Computed values

formula & symmetry & system & method & result & experiment \\
\hline
LiCuGa2Se2S2 & C2 & -1.2% biaxial strain in the (010) plane & r²SCAN & calculated smallest direct gap 1.736 eV & - \\
K$_{3}$H$_{2}$F & No. 71 & - & HSE & calculated smallest direct gap 5.168 eV; harmonic average of the effective mass of holes over crystal directions 1.762 m₀; shear modulus (VRH average) 13.08 GPa; aggregate Young's modulus Y (VRH) 31.82 GPa; ν (Hill average) 0.216; longitudinal sound speed in the polycrystalline material 4.493 km/s & - \\
Y$_{2}$C$_{3}$N$_{6}$ & No. 12 & -1.2% biaxial strain in the (001) plane & HSE & calculated smallest direct gap 3.771 eV; strain energy 1.990 meV per atom; average in-plane stress (tensile positive) -2.126 GPa & - \\
BaScLiSSe2 & Cmcm & +2% biaxial strain in the (100) plane, other dimensions held & evGW0@r2SCAN & calculated smallest direct gap 3.236 eV & - \\
InCuCa$_{2}$S$_{4}$ & No. 121 & - & GGA-PBEsol & calculated smallest direct gap 1.072 eV & - \\
BeZnSeTe & Pmm2 & - & GGA-PBEsol & calculated smallest direct gap 1.406 eV & - \\
SnHgCuNaSe$_{4}$ & No. 82 & - & HISS & calculated smallest direct gap 1.430 eV & - \\
hexagonal diamond Si & P63/mmc & +3% shear strain between [1-100] and [0001] & SCC-DFTB (tight binding) & calculated smallest direct gap 1.180 eV & unstrained Si (diamond, Fd-3m): smallest direct gap = 3.4 eV (approximate) \\